DFT results

bare monoclinic HfO2(001), C atom (in C3H7O; bonded to H, O and 2 C) of reacted iPrOH (split into C3H7O (on Hf) and H (on O)), coverage 0.95 per nm² / r2SCAN+rVV10 (remark: the surface is metastable, as it has a lower form; other products may be lower) / internuclear distance of the carbon-hydrogen bond 1.10 Å / internuclear distance of the carbon-oxygen bond 1.44 Å / bonded C–C distance 1.52 Å / height relative to the topmost heavy atom of the surface before adsorption 2.1 Å